First-principles data

| crystal | space group | case | method | remark | result |
|---|---|---|---|---|---|
| otherwise hydrogen-covered silicon (001)-(2×1) surface | - | reaction SiCl4(g) → SiCl3* + Cl* (dissociative adsorption) at the two atoms of one dimer (bare Si and bare Si), slab model with a 2.36 nm² lateral cell | HSE06-D3(BJ)//r2SCAN+rVV10 | not checked against measurements | adsorption energy prior to reaction, negative for binding -0.55 eV; reaction energy relative to the separated reactants -2.86 eV |
| aqueous conversion of [WOCl2(OH)(H2O)2] (distorted octahedral, doublet) to [WOCl2(OH)(H2O)] (square pyramidal, doublet) | - | water gained or lost referenced to the liquid | r2SCAN-D4/SMD//B3LYP-D4 with no outer waters | not checked against measurements | change in standard Gibbs free energy at 25 °C 18.2 kJ mol⁻¹ |
| amorphous In-Zn-O with In:Zn = 1:3 | - | O atom (of those within 4 Å) whose 1s level changes most at an O vacancy (charge 0) | r2SCAN with a full core hole | such values missed their lab check; a learned potential made the glass; most sites may ionize in a larger cell; some sites aren't minima in HSE06; some sites include a lasting rearrangement of the glass | site-averaged O K-edge XANES onset energy (16 sites, 0.25 Mb cross-section criterion, 1 eV broadening, energy scale aligned with the measured ZnO peak) 531.55 eV; lowest O K-edge XAS onset energy among 16 sites (at a cross section of 0.25 Mb, broadened by 1 eV, aligned to the experimental ZnO peak) 530.65 eV; highest O K-edge XAS onset energy among 16 sites (at a cross section of 0.25 Mb, broadened by 1 eV, aligned to the experimental ZnO peak) 532.39 eV; 1σ spread in the O K-edge onset energy across 16 sites 0.42 eV; mean O K-edge absorption threshold energy over the 3 sites coordinated to 3 In and 1 Zn (defined at 0.25 Mb, 1 eV broadening, energy axis calibrated on the measured ZnO peak) 531.28 eV; mean O K-edge absorption threshold energy over the 8 sites coordinated to 1 In and 3 Zn (defined at 0.25 Mb, 1 eV broadening, energy axis calibrated on the measured ZnO peak) 531.45 eV |
| 4H-SiC | P63mc | Sn migration by the vacancy mechanism, path: the lowest for long-range travel within one plane, on Si's site, paired with a vacancy of Si, charge -2 | PBEsol | a rival form or path lies close; the supercell may bias an open shell's anisotropy; not checked against measurements | strain derivative of the migration barrier for biaxial strain in the (001) plane (tensile positive) 43 meV/%; lower limit over orientations of the slope of hopping barrier versus tensile strain, uniaxial loading along [100] -73 meV/%; maximum strain derivative of the migration barrier over orientations, uniaxial stress along [100] (tensile strain positive) 174 meV/% |
| the gas-phase reaction MoCp2Cl2 → MoCpCl2 + Cp | - | - | a collision-limit estimate on r2SCAN-D4//PBE0-D3(BJ) with Lindemann falloff | not checked against measurements; the products need a change of spin | log k upper limit (base 10, k in s⁻¹) at 300 °C and 100 Pa N₂ 1.2 |
| otherwise H-covered Si(001)-2×1 | - | reaction SiHCl3(g) → SiCl3* + H* (dissociative adsorption) at the two atoms of one dimer (bare Ge and bare Ge), 2.36 nm² cell | ωB97M-V//r2SCAN+rVV10 | not checked against measurements | adsorption energy prior to reaction, negative for binding -0.45 eV; reaction energy relative to the separated reactants -2.17 eV |
| gas-phase dissociative ionization e⁻ + SiCl3(Me-amd) → SiCl2(Me-amd)⁺ + Cl + 2 e⁻ | - | Me-amd: N,N'-dimethylacetamidinato | ωB97M-V//ωB97X-D3(BJ) | not checked against measurements | 0 K thermochemical threshold energy 9.45 eV |
| SiH3N(C(CH3)(NCH3))(CH3) adsorbed on Si-terminated MnP-type RhSi(011) (axes b < a < c) | - | - | detailed balance with unit sticking on r2SCAN+rVV10//rev-vdW-DF2 | the same calculation in rev-vdW-DF2 missed its lab check on binding energies; some starts fell apart, so it may be short-lived | log10 of the thermal desorption rate constant k_des in s⁻¹ at 200 °C -0.2; log10 of the thermal desorption rate constant k_des in s⁻¹ at 300 °C 3.1; log10 of the thermal desorption rate constant k_des in s⁻¹ at 400 °C 5.4 |
| wurtzite GaN | P63mc | Mg on Ga's site, with the pure elements as reservoirs | HSE06 | not checked against measurements | defect formation energy E^f for a mid-gap Fermi level 0.46 eV; preferred defect charge q with the electron chemical potential at mid-gap -1 e; formation energy in the 0 charge state with the Fermi level at the valence band maximum 1.74 eV; formation energy in the -1 charge state with the Fermi level at the valence band maximum 2.07 eV |
| removal of CF₃ from gaseous Se(CF₃)₂ to leave Se(CF₃) | - | - | ωB97M-V//ωB97X-D3(BJ) | not checked against measurements | dissociation energy at 0 K 2.71 eV |
| free-standing (0001) film of 4 cation layers cut from hexagonal (P-3m1) La2O3 | - | Miller indices referred to a 3.9 × 3.9 × 6.1 Å cell, under +2% biaxial strain, clean surfaces | HSE06 on r2SCAN+rVV10 geometries | not checked against measurements | surface energy γ (mean of both faces, relative to the equally strained crystal) 0.82 J m-2; energy relative to the bulk hexagonal (P-3m1) phase without strain 386.3 meV per cation; energy of the equally strained crystal that it was cut from relative to the bulk hexagonal (P-3m1) phase without strain 30.4 meV per cation; magnitude of the vacuum potential step across the slab 0.00 eV |
| amorphous In-Ga-Zn-O (In:Ga:Zn = 3:1:2) | - | O atom (bonded to 2 In and 1 Ga; 3.54 Å from the defect) at interstitial H (charge -1; as a hydroxyl; nearest metals Zn at 2.3 Å, Ga at 2.4 Å, Zn at 2.7 Å, In at 2.8 Å and Ga at 2.8 Å) | r2SCAN | not checked against measurements; a learned potential made the glass; it may ionize in a larger cell; metals trap two of the electrons, and in HSE06 such forms are almost never as stable as charge +1; includes a lasting rearrangement of the glass; without the cell's charged background, about 0.2 eV higher per unit of positive charge; with the core hole its sign may differ | O 1s XPS binding energy shift (initial-state approximation) referenced to the mean of all O sites in the defect-free film 0.64 eV; initial-state O 1s core-level shift (CLS) from the same atom's binding energy in the pristine structure 0.13 eV |
| surface step MoI₂* + H* → MoI* + HI* on the (111) face of molybdenum | - | - | harmonic transition-state theory on optB88-vdW//rev-vdW-DF2 | the same calculation in rev-vdW-DF2 missed its lab check on barriers; a much lower path may exist; no saddle was found on the path | log10 of the forward rate constant in s⁻¹ at 200 °C, per site at unit coverages -15.0; log10 of the forward rate constant in s⁻¹ at 300 °C, per site at unit coverages -9.5; log10 of the forward rate constant in s⁻¹ at 400 °C, per site at unit coverages -5.6; lg(k_rev/s⁻¹) at 300 °C, site-normalised, unit coverages 11.4 |
| amorphous In-Ga-Zn oxide (In:Ga:Zn = 2:1:2) | - | O atom (bonded to 2 In and 1 Zn; 3.95 Å from the defect) at interstitial H (charge +1; as a hydroxyl; nearest metals In at 2.5 Å, In at 2.7 Å, In at 2.8 Å, Zn at 2.8 Å and In at 2.9 Å) | r2SCAN | not checked against measurements; a learned potential made the glass; includes a lasting rearrangement of the glass; without the cell's charged background, about 0.2 eV higher per unit of positive charge; with the core hole its sign may differ | O 1s XPS binding energy shift (initial-state approximation) referenced to the mean of all O sites in the defect-free film -0.48 eV; initial-state O 1s core-level shift (CLS) from the same atom's binding energy in the pristine structure -0.10 eV |
| OsOF₄⁺ → OsF₄⁺ + O (gas phase) | - | - | ωB97M-V//ωB97X-D3(BJ) | not checked against measurements; far from the other functionals; a ground state's spin is unsure | dissociation energy at 0 K 4.70 eV |
| gaseous Rh(cod)Cp | - | cod: 1,5-cyclooctadiene | ωB97M-V//PBE0-D3(BJ) | - | ground-state spin multiplicity 1 |
| the reaction cyclo[CCCHCH(O)CHCH]* → CCHCH(O)CHCHC* on Ru(10-15) | - | - | harmonic transition-state theory on optB88-vdW//rev-vdW-DF2 | the same calculation in rev-vdW-DF2 missed its lab check on barriers | log10 of the forward rate coefficient in s⁻¹ at 200 °C 4.3; log10 of the forward rate coefficient in s⁻¹ at 300 °C 5.9; log10 of the forward rate coefficient in s⁻¹ at 400 °C 7.0; common logarithm of the rate constant of the back reaction in s⁻¹ at 300 °C 4.5 |
| amorphous Ga-Zn oxide (Ga:Zn = 2:1) | - | Zn atom (bonded to 4 O; 2.09 Å from the defect) at an O vacancy holding one H (charge +1; as H on metal; the missing O was bonded to 2 Ga and 2 Zn; nearest metals Ga at 1.8 Å, Zn at 2.1 Å, Ga at 2.4 Å, Zn at 2.6 Å and Ga at 3.4 Å) | r2SCAN | such values missed their lab check; a learned potential made the glass; the sign means little, as η is near 1 | ⁶⁷Zn C_Q 29.0 MHz; asymmetry ηQ of the quadrupole coupling tensor 1 |
| amorphous SiO₂ with 4.1 OH per 100 Å² of surface | - | pentanenitrile adsorbed, surface cell area 1.45 nm², p = 10 Pa | transition-state theory on ωB97M-V//r2SCAN+rVV10 | not checked against measurements; one patch of a glass that a learned potential made; the slab has a lower form | log10 of the equilibrium fractional coverage by the intact molecule at 250 °C, ignoring reactions -2.8 |
| unsupported (101̄0) nanosheet of 6 cation layers taken from the wurtzite polymorph of ZnO (P6_3mc) | - | 1:1 replacement of oxygen by NH, 2 per side in a 34 Å² (2×1) cell | r2SCAN+rVV10 | not checked against measurements | percentage change from bulk in the separation of cation layers 1 and 2 (labelled from the surface inwards, mean of upper and lower faces) -2.7 %; percentage change from bulk in the separation of cation layers 2 and 3 (labelled from the surface inwards, mean of upper and lower faces) -0.5 %; percentage change from bulk in the separation of cation layers 3 and 4 (labelled from the surface inwards, mean of upper and lower faces) -0.4 % |
| wurtzite AlN co-doped with Zn (12.5% of cation sites) and Ti (12.5% of cation sites) | - | zero pressure, one Al₃₆Zn₆Ti₆N₄₈ SQS | r2SCAN+rVV10 | - | mean Z* of N normal to the c axis -2.64 e; Z*33(N), mean, with axis 3 along c -2.82 e |
| isolated neutral Al–Ta diatomic system | - | for the lowest-energy unrestricted determinant found | scalar-relativistic Hartree-Fock | unlike r2SCAN's | net unpaired electron count at an internuclear distance of 0.9 Å 4; net unpaired electron count at an internuclear distance of 1 Å 6; net unpaired electron count at an internuclear distance of 1.1 Å 4; net unpaired electron count at an internuclear distance of 1.8 Å 6; net unpaired electron count at an internuclear distance of 2 Å 6 |
| wurtzite ZnO with Ga on 8.33% of the cation sites and compensating vacancies on 4.17% of the cation sites | - | stress-free, one quasi-random Zn42Ga4O48 cell, single domain | r2SCAN | the same calculation in r2SCAN+rVV10 missed its lab check | piezoelectric charge coefficient (d33) 12.5 pm/V; piezoelectric charge coefficient (d31) -6.0 pm/V; piezoelectric charge coefficient (d15) -12.6 pm/V; effective piezoelectric coefficient d33,f of a clamped film along c 6.47 pm/V |
| amorphous InGaZnO₄ with 6.9 OH per 100 Å² of surface | - | reaction Ru(tmm)(CO)3 → Ru(tmm)(CO)2* + CO (Ru(tmm)(CO)3 = tricarbonyl(trimethylenemethane)ruthenium) at a full inhibitor layer of butanethiol (bound by BuSH + OH* → C4H9S* + H2O; 5.2 per nm²), surface cell area 1.16 nm², p = 10 Pa | transition-state theory on r2SCAN+rVV10 | not checked against measurements; from a constrained structure, not a true saddle; one patch of a glass that a learned potential made; the final products' energy is unknown; the slab has a lower form; with estimated vibrations | log10 of the net rate per site in s⁻¹ at 150 °C, for this reaction in the absence of competing ones -65.3; log10 of the net rate per site in s⁻¹ at 250 °C, for this reaction in the absence of competing ones -52.9; log10 of the net rate per site in s⁻¹ at 350 °C, for this reaction in the absence of competing ones -44.5 |
| SiMe3(NMe2) adsorbed on fluorinated monoclinic HfO2(-111), with 18.3 F per nm² | - | adsorbed without dissociation, 0.76/nm² | r2SCAN+rVV10 | not checked against measurements; the surface is metastable, as it has a lower form; a bond of the surface opens | E_slab+ads − E_slab − E_ads,free -1.09 eV |
| O vacancy near the SiO₂/4H-SiC(112̄0) interface | - | 0.0 Å into the amorphous SiO2 from interface 1, total charge 0, reaction: Si-Si + H2O → Si-OH + H-Si | RPBE + transition-state theory with a kT/h prefactor | one path at one site in one model; an end point may not be fully relaxed; may include a change elsewhere in the stack; not checked against measurements | common logarithm of the forward rate coefficient in s⁻¹, with zero-point correction, at 125 °C -0.2; common logarithm of the forward rate coefficient in s⁻¹, with zero-point correction, at 400 °C 5.4; zero-point-corrected log10 of the reverse reaction rate in s⁻¹ at 125 °C -3.3; zero-point-corrected log10 of the reverse reaction rate in s⁻¹ at 400 °C 3.5 |
| monoclinic Hf₀.₅Zr₀.₅O₂, space group P21/c, doped with ytterbium (12.5% of cation sites) and containing 3.12% compensating oxygen vacancies | - | zero pressure, one Hf₁₄Zr₁₄Yb₄O₆₂ SQS | r2SCAN+rVV10 | not checked against measurements | energy relative to the polar o-phase (Pca2_1) -16.8 meV per formula unit |
| otherwise clean Ge(001)-2×1 in which one B atom replaces the first atom's dimer partner | - | reaction Cl* + H* → HCl(g) (recombinative desorption) at neighbouring atoms of two dimers in one row (Ge-Cl and Ge-H), slab model with a 2.56 nm² lateral cell | RPBE//r2SCAN+rVV10 | r2SCAN+rVV10 missed its lab check on barriers | activation energy barrier (Ea) 1.44 eV; reverse barrier height with respect to the products in their adsorbed state 0.28 eV; Ea,overall incl. desorption (largest energy increase from any state to a later one) 1.44 eV |
| gaseous Si(O)HBr⁻ | - | doublet, anion of: bromohydridooxosilicon | ωB97X-D3(BJ) | - | Hirshfeld spin population ρ_spin(H) 0.10; Hirshfeld spin population ρ_spin(Br) 0.10 |
| gaseous GeCl(OMe) | - | name: chloro(methoxo)germanium | binary-encounter-Bethe (BEB) theory on Hartree-Fock orbitals with an ωB97M-V threshold | not checked against measurements | total ionization cross section at an incident electron energy of 12 eV 0.259 Å²; total ionization cross section at an incident electron energy of 15 eV 1.45 Å²; total ionization cross section at an incident electron energy of 20 eV 3.76 Å²; total ionization cross section at an incident electron energy of 30 eV 7.13 Å²; total ionization cross section at an incident electron energy of 50 eV 9.88 Å²; total ionization cross section at an incident electron energy of 70 eV 10.4 Å² |
| amorphous In-Ga-Zn-O (In:Ga:Zn = 1:1:2) | - | O atom (bonded to 2 Ga and 1 Zn; 2.93 Å from the defect) at an O vacancy (charge 0; the missing O was bonded to 2 Ga and 1 Zn; nearest metals Ga at 1.5 Å, Ga at 1.8 Å, Ga at 3.2 Å, Zn at 3.3 Å and Zn at 3.4 Å) | r2SCAN | not checked against measurements; a learned potential made the glass; includes a lasting rearrangement of the glass; with the core hole its sign may differ | O 1s XPS binding energy shift (initial-state approximation) referenced to the mean of all O sites in the defect-free film -0.37 eV; initial-state O 1s core-level shift (CLS) from the same atom's binding energy in the pristine structure 0.35 eV |
| amorphous In-Ga-Zn oxide (In:Ga:Zn = 1:1:4) | - | O atom (bonded to 2 Ga and 2 Zn at 1.87 to 2.32 Å), defect-free, quenched sample 4 | r2SCAN with semicore states | such values missed their lab check; a learned potential made the glass; the sign means little, as η is near 1 | ¹⁷O quadrupole coupling constant (C_Q) -3.55 MHz |